First-principles data

With DFT (PBEsol), we obtain for an Al substitutional on Cu (next to 4 Cu and 8 Rh) in Rh$_4$Cu$_5$ (space group I4/mmm, tetragonal) (1 in 15) a near-Fermi-level density of states (DOS, window half-width ≈ 0.4 eV) of 1.069 states/eV per atom. Calculations on a (110)-oriented MgHfZrAg surface (space group P4mm, tetragonal) (6.7 Å film) with r2SCAN meta-GGA yield a surface energy σ of 1.62 J m-2. Calculations on CaAlF$_6$ (space group Fm-3m, cubic) with DFT (PBEsol) yield a near-Fermi-level density of states (DOS, window half-width ≈ 0.2 eV) of 1.379 states/eV per atom, an isotropic shear modulus μ (Hill approximation) of 20.22 GPa, a VRH Young's modulus of 54.66 GPa, a C$_{11}$ of 149.3 GPa, a C$_{12}$ of 17.51 GPa and a C$_{44}$ of 6.51 GPa. Calculations on a neutral missing As atom (site 1 of 4) in Ga$_3$PAs$_2$ (space group P3m1, trigonal) (36-atom cell) with r2SCAN meta-GGA yield an average displacement of first-nearest-neighbor atoms away from the defect site of -0.241 Å and a maximum change in position of a host atom of 0.335 Å. With r2SCAN meta-GGA, we obtain for Ca8Cu3Ni (space group Pm) a near-Fermi-level density of states (DOS, window half-width ≈ 0.4 eV) of 0.724 states/eV per atom and a mixing energy relative to Ca$_2$Ni and Ca$_2$Cu in the Pnma structure of 0.402 meV per atom. With AM05, we obtain for a Cu substitutional on Co in TaRhCo$_4$ (space group F-43m, cubic) (1 in 16) a near-Fermi-level density of states (DOS, window half-width ≈ 0.4 eV) of 1.351 states/eV per atom, a spin polarisation near the Fermi level of -50.78 %, a total spin moment per cell of 19.92 Bohr magnetons and a largest on-site spin moment of 1.298 Bohr magnetons. With HISS, we obtain for the (10-10) surface of InAl2P2As (space group P63mc) (10.4 Å film) a calculated direct gap E$_g$,dir of 1.928 eV. With r²SCAN+SOC, we obtain for a Hf substitutional on Ta in TaNb$_2$Ge$_6$ (space group C222, orthorhombic) (1 in 4) a near-Fermi-level density of states (DOS, window half-width ≈ 0.4 eV) of 0.313 states/eV per atom. Calculations on a (010)-oriented titanium aluminide surface (space group Pmma, orthorhombic) (5.8 Å film) with r2SCAN meta-GGA yield a near-Fermi-level density of states (DOS, window half-width ≈ 0.2 eV) of 1.336 states/eV per atom. With HSE06 hybrid DFT, we obtain for a (10-10)-oriented Ag$_3$AuSe$_2$ surface (space group R32, rhombohedral) (8.4 Å film) an ionization potential (IP) of 5.83 eV. With DFT (PBEsol), we obtain for a Zn substitutional on Al (site 3 of 8) in Al$_8$PAs$_5$Sb$_2$ (space group Cm, monoclinic) (1 in 24) (remark: doubtful) an energy of substitution of 0.89 eV. Calculations on Bi$_2$InS$_4$Cl (space group C2/m, monoclinic) with DFT (PBEsol) yield an average volume per atom of 22.7 Å³/atom. Calculations on WSb2S (space group C2/m) with HSE06 hybrid DFT yield a calculated electronic band gap of 0.00 eV. With HSE06 hybrid DFT, we obtain for Cd$_3$S$_2$O (space group Cc, monoclinic) a mixing energy relative to CdO and CdS in the P63mc structure of 33.71 meV per atom. With r2SCAN meta-GGA, we obtain for a neutral missing F atom (3-fold site) in CsMnF$_4$ (space group P4/n, tetragonal) (24-atom cell, from the pure elements) an E$_{form}$ of 3.66 eV. Calculations on a (001)-oriented Rh$_2$Pt$_5$ surface (space group C2/m, monoclinic) (18.2 Å film) with r2SCAN meta-GGA yield a near-Fermi-level density of states (DOS, window half-width ≈ 0.2 eV) of 1.790 states/eV per atom.